Simulation summary

Task: estimate the HSE06 ΔSCF on r²SCAN geometries result for Cl on O's site next to N on O's site in monoclinic ZrO2 [P21/c] (charge 0, on the O site with 3 Zr at 2.05 to 2.16 Å and the O site with 4 Zr at 2.15 to 2.27 Å, atom: N with 4 Zr at 2.12 to 2.21 Å and 4 O at 2.56 to 2.72 Å, part of the defect) (remark: such values missed their lab check).
Answer: N 1s core-level binding energy shift relative to substitutional N on the O site in charge state -1 0.26 eV

Task: estimate the r²SCAN+rVV10 result for one Ir atom on free-standing pristine monolayer 1T-ZrS2 (where it lands) (remark: this method missed its lab check).
Answer: perpendicular distance from the mid-plane of the sheet 1.94 angstrom

Q: What does rev-vdW-DF2 give for the reaction CCCHCHCHCO* → CCHCHCHCC* + O* on Cu(111)?
A: The C-O separation at the saddle point for the dissociating bond is 1.99 angstrom, the transition-state imaginary-mode wavenumber with immobile slab atoms, sign dropped is 342 cm^-1, the net Bader charge on the adsorbate in the activated complex is -1.59 e and the ZPE difference between transition state and initial state is -0.05 eV.

Q: What does HSE06 give for Ni on La's site in hexagonal La2O3 [P-3m1] (in its lowest form at each charge) (remark: the supercell may bias an open shell's anisotropy; not checked against measurements)?
A: The dE_f/dε_∥ ((001) biaxial strain, tension positive, charge state -1, E_F = E_VBM) is 101 meV/%, the lowest slope of formation energy vs. tensile strain among defect orientations, uniaxial stress along [100], charge -1, Fermi level at the valence band maximum is 4 meV/% and the maximum strain derivative of the defect formation energy over orientations, uniaxial tension along [100], charge state -1, Fermi level at the VBM is 34 meV/%.

Task: estimate the PBE0-D3(BJ)//ωB97X-D3(BJ) result for the gas-phase dissociation GeF4(NMe3) → GeF3(NMe3) + F (remark: not checked against measurements).
Answer: bond cleavage energy at 0 K 5.06 eV

Q: What does PBEsol ΔSCF on r²SCAN+rVV10 geometries give for a Si atom (in Cl4H2NSi2; bonded to N, Cl and Si, and to O of the surface) of the adsorbed product of the step O-Si(SiCl3)Cl2* + NH3 → O-Si(SiCl3)Cl(NH2)* + HCl (earlier: Si2Cl6 binds at O-H and loses Cl as HCl; SiCl3 = trichlorosilyl) on silanol-terminated SiO2 (α-cristobalite, (101) face) with 4.9 single ≡Si–OH sites per nm² (adsorbate coverage of 0.61 per nm²) (remark: not checked against measurements; the product may have lower forms)?
A: The ΔBE(Si 2p3/2) vs. Si bonded to 3 Cl and Si in Si2Cl6(g) is -1.02 eV.

Q: What does rev-vdW-DF2 give for adsorbed O atom on CO-precovered Ru(0001), CO precoverage 3.9 × 10¹⁴ cm⁻² (supercell area of 1.02 nm²)?
A: The nearest surface Ru distance from adsorbate O is 1.98 angstrom.

Task: estimate the HSE06 result for In vacancy with 2 added H atoms near the amorphous Al2O3/amorphous In3GaZn2O8 interface (depth in a-In3GaZn2O8 = 2.3 Å, relative to interface 1) (remark: one site in one model; the defect moves or rebonds away from this site; not checked against measurements).
Answer: energy gained by binding 2 separate interstitial H atoms from 5.3 Å into a-In3GaZn2O8 (positive if bound), E_F at the middle of the a-In3GaZn2O8 band gap 0.03 eV

Task: estimate the r2SCAN result for As on N's site at the threading edge (a-type) dislocation in GaN [P63mc] (Burgers vector 1/3⟨11-20⟩, line along [0001], glide plane (1-100), core structure: 5/7 ring, one defect per 10.4 Å of line) (remark: this method missed its lab check in Si).
Answer: binding energy to the dislocation, positive if they attract, Fermi level 51% of the way up the gap, charge +2 at the core and 0 in the bulk 2.90 eV, E_b to the dislocation (q = +1, E_b > 0 attractive) 4.08 eV and E_b to the dislocation (q = 0, E_b > 0 attractive) 2.63 eV

Q: What does r²SCAN+rVV10 give for the reaction Cl* + H* → HCl(g) (recombinative desorption) at the two atoms of one dimer (Si-Cl and Si-H) on otherwise clean Si(001)-2×1 with one P atom in the nearest top site of the same kind that isn't bonded to the site (2.36 nm² supercell)?
A: The change in zero-point energy on reaction to the separated products is -0.08 eV.

Q: What does r²SCAN-D4//ωB97X-D3(BJ) give for the gas-phase electron-impact dissociative ionization e + VOBr3 → VBr3⁺ + O + 2e (remark: not checked against measurements)?
A: The thermochemical reaction threshold ΔE(0 K) is 14.67 eV.

Task: estimate the r²SCAN-D4//ωB97X-D3(BJ) result for the Br⁻ + BH⁺ ion-pair channel of gas-phase BHBr under electron impact (remark: not checked against measurements).
Answer: thermochemical reaction threshold ΔE(0 K) 10.25 eV